Calculated properties

An O atom (bonded to 1 In, 1 Ga and 2 Zn; 3.83 Å from the defect) at an O vacancy holding one H (charge -1; as H on metal; the missing O was bonded to 3 In and 1 Zn; nearest metals In at 1.7 Å, Zn at 2.0 Å, In at 2.5 Å, In at 2.7 Å and In at 2.8 Å) in amorphous InGaZnO4 with a low mass density of 5.53 g cm⁻³ was studied in LAK on r²SCAN geometries (remark: such values missed their lab check; a learned potential made the glass; it may ionize in a larger cell; metals trap two of the electrons, and in HSE06 such forms are almost never as stable as charge +1), where its ¹⁷O NMR quadrupolar coupling parameter C_Q equals 2.08 MHz.